Simulation summary

* Hf2Ni2Al (P4/mbm), -0.8% biaxial strain in the (001) plane: DFT (PBE) lattice constant a 6.928 Å, lattice constant c 3.334 Å, density 10.40 g/cm³, mean distance to the nearest neighbour 2.583 Å, shortest distance from Hf to its first shell of neighbours 2.585 Å, longest distance from Hf to its first shell of neighbours 2.672 Å